At the r²SCAN+rVV10 level, the etch step (*Si)GeCl3 + *Ge-Cl → *Si + *Ge + GeCl4(g) (GeCl4 leaving, with a neighbour's Cl; once the site has reacted with 2 Cl2) on dimerized Si₀.₅Ge₀.₅(100)-(2×1) with all dimer atoms singly capped by chlorine (at the Ge that starts bonded to Cl at 2.18, Cl at 2.18, Cl at 2.19, Cl at 2.78 and Si at 2.53 Å, whose 2.53 Å bond breaks, 1.22 nm² cell) (remark: includes the strain of a crowded layer; one random arrangement of the alloy; the saddle covers only a later part of the step; so low a frequency is only rough) shows a lower limit on the imaginary-mode frequency ν_i at the saddle point of 182 cm⁻¹.